DFT results

Task: estimate the B2GP-PLYP-D3(BJ)//ωB97X-D3(BJ) result for the gas-phase dissociative electron attachment e⁻ + BH2(NHtBu) → BH2⁻ + NHtBu (remark: not checked against measurements; a ground state's spin is unsure).
Answer: 0 K thermochemical threshold energy 5.64 eV

Q: What does CCSD(T)//ωB97X-D3(BJ) give for the capture of a free electron by vapor-phase SnH2(NH3) with dissociation to SnH2⁻ + NH3 (remark: not checked against measurements)?
A: The 0 K thermochemical threshold energy is -0.39 eV.

Q: What does ωB97M-V//ωB97X-D3(BJ) give for the gas-phase dissociative ionization e⁻ + CFCl2I → CFClI⁺ + Cl + 2 e⁻?
A: The 0 K thermochemical threshold energy is 11.03 eV.

Task: estimate the r2SCAN-D4//ωB97X-D3(BJ) result for the gas-phase ion-pair formation e⁻ + Ru(CO)3(tBu-dad) → Ru(CO)3⁻ + tBu-dad⁺ + e⁻ (tBu-dad: 1,4-di-tert-butyl-1,4-diazabutadiene) (remark: not checked against measurements).
Answer: 0 K thermochemical threshold energy 8.97 eV

Task: estimate the B2GP-PLYP-D3(BJ)//ωB97X-D3(BJ) result for the gas-phase ion-pair formation e⁻ + ZrCpBr3 → ZrCpBr2⁺ + Br⁻ + e⁻ (remark: not checked against measurements).
Answer: 0 K thermochemical threshold energy 7.73 eV

Task: estimate the ωB97M-V//ωB97X-D3(BJ) result for the gas-phase dissociative electron attachment e⁻ + Rh(EtCp)(CO) → Rh(CO) + EtCp⁻ (remark: not checked against measurements; a ground state's spin is unsure).
Answer: 0 K thermochemical threshold energy 1.20 eV

Q: What does r2SCAN-D4//ωB97X-D3(BJ) give for the gas-phase dissociative electron attachment e⁻ + Me-amd → CH3NCNCH3⁻ + CH3 (parent molecule: the neutral radical of the N,N'-dimethylacetamidinato ligand) (remark: not checked against measurements)?
A: The 0 K thermochemical threshold energy is 1.47 eV.

Q: What does CCSD(T)//ωB97X-D3(BJ) give for the electron-induced dipolar dissociation of gaseous H3PO4 into PO(OH)2⁺ and OH⁻ (parent molecule: phosphoric acid) (remark: not checked against measurements)?
A: The 0 K thermochemical threshold energy is 11.48 eV.

Q: What does PBE0-D3(BJ)//ωB97X-D3(BJ) give for the gas-phase dissociative ionization e⁻ + Mo(MeCp)(CO)(NO) → Mo(MeCp)(NO) + CO⁺ + 2 e⁻ (remark: not checked against measurements; the double hybrid and the other functionals disagree; a ground state's spin is unsure)?
A: The 0 K thermochemical threshold energy is 16.17 eV.

Q: What does B2GP-PLYP-D3(BJ)//ωB97X-D3(BJ) give for neutral loss of OH on electron ionization of gaseous GaCl(OH)2 (products: GaCl(OH)⁺ + OH + 2 e⁻) (remark: not checked against measurements)?
A: The 0 K thermochemical threshold energy is 12.23 eV.

Q: What does ωB97M-V//ωB97X-D3(BJ) give for electron-impact dissociative attachment of WI6 gas forming WI5 and I⁻ (remark: not checked against measurements; far from the other functionals; the neutral has a lower form)?
A: The 0 K thermochemical threshold energy is -2.73 eV.

Q: What does CCSD(T)//ωB97X-D3(BJ) give for H⁻ formation from gas-phase SnH by electron attachment with loss of atomic Sn (remark: not checked against measurements; an atom's spin-orbit lowering may be too small)?
A: The 0 K thermochemical threshold energy is 1.79 eV.

Q: What does CCSD(T)//ωB97X-D3(BJ) give for the gas-phase ion-pair formation e⁻ + SbH2Ph → SbH2⁻ + Ph⁺ + e⁻ (remark: not checked against measurements)?
A: The 0 K thermochemical threshold energy is 9.72 eV.

Q: What does CCSD(T)//ωB97X-D3(BJ) give for the gas-phase ion-pair formation e⁻ + MoCpH2 → MoH2⁺ (rearranged) + Cp⁻ + e⁻ (remark: not checked against measurements)?
A: The 0 K thermochemical threshold energy is 8.80 eV.

Q: What does ωB97M-V//ωB97X-D3(BJ) give for the dissociative attachment of a free electron to RuCl2(CO)4 (gas phase, products RuCl(CO)4⁻ and Cl) (remark: not checked against measurements)?
A: The 0 K thermochemical threshold energy is 0.56 eV.

Q: What does ωB97M-V//ωB97X-D3(BJ) give for the gas-phase dissociative ionization e⁻ + AlMe(SMe) → AlMe⁺ + SMe + 2 e⁻ (remark: not checked against measurements)?
A: The 0 K thermochemical threshold energy is 9.91 eV.

Task: estimate the PBE0-D3(BJ)//ωB97X-D3(BJ) result for the gas-phase dissociative ionization e⁻ + Si(OtBu) → Si⁺ + OtBu + 2 e⁻ (remark: not checked against measurements).
Answer: 0 K thermochemical threshold energy 12.67 eV

Q: What does PBE0-D3(BJ)//ωB97X-D3(BJ) give for the gas-phase EI fragmentation HO2 + e⁻ → [O2]⁺ + H + 2e⁻ (parent molecule: hydroperoxyl radical) (remark: not checked against measurements)?
A: The 0 K thermochemical threshold energy is 14.31 eV.

Q: What does ωB97M-V//ωB97X-D3(BJ) give for the gas-phase dissociative electron attachment e⁻ + HfCl4(NMe3) → HfCl3(NMe3) + Cl⁻ (remark: not checked against measurements)?
A: The 0 K thermochemical threshold energy is 1.54 eV.

Task: estimate the PBE0-D3(BJ)//ωB97X-D3(BJ) result for the gas-phase dissociative electron attachment e⁻ + MgI(NH2) → MgI⁻ + NH2 (remark: not checked against measurements).
Answer: 0 K thermochemical threshold energy 1.62 eV

Task: estimate the CCSD(T)//ωB97X-D3(BJ) result for the dissociative attachment of a free electron to IrOF3 (gas phase, products IrOF2⁻ and F) (remark: not checked against measurements; some of this molecule's thresholds have a large triples correction).
Answer: 0 K thermochemical threshold energy 0.02 eV

Task: estimate the PBE0-D3(BJ)//ωB97X-D3(BJ) result for the gas-phase dissociative electron attachment e⁻ + GeH2(PMe3) → GeH(PMe3)⁻ + H (remark: not checked against measurements).
Answer: 0 K thermochemical threshold energy 2.52 eV

Task: estimate the CCSD(T)//ωB97X-D3(BJ) result for the gas-phase ion-pair formation e⁻ + tBuF → CH3CF(CH2)CH3⁺ (rearranged) + H⁻ + e⁻ (parent molecule: tert-butyl fluoride) (remark: not checked against measurements).
Answer: 0 K thermochemical threshold energy 10.69 eV

Q: What does CCSD(T)//ωB97X-D3(BJ) give for the formation of the SnH⁺/I⁻ ion pair in electron collisions with free SnHI molecules (remark: not checked against measurements)?
A: The 0 K thermochemical threshold energy is 6.99 eV.